Computed values

At the MS0 level, a neutral Hf-on-In antisite in Hf6PtIn2 (space group P-62m) (27-atom cell, from the pure elements) (remark: doubtful: it includes the strain energy of another functional's geometry) shows a defect formation energy of 0.74 eV.
At the r²SCAN level, V_Cd (q = 0) (next to 4 Se) in Mg2Cd2Se3Te (space group R3m) (32-atom cell, from the pure elements) shows a defect formation energy of 3.68 eV.
At the DFT-LDA level, Pt_Ag (q = 0) in PtAgF6 (space group R-3) (32-atom cell, from the pure elements) shows a defect formation energy of 1.17 eV.
According to vdW-DF2, V_Ti (q = 0) in CrTiHfN3 (space group P3m1) (24-atom cell, from the pure elements) (remark: not the ground state; doubtful: it includes the strain energy of another functional's geometry) has a defect formation energy of 1.85 eV.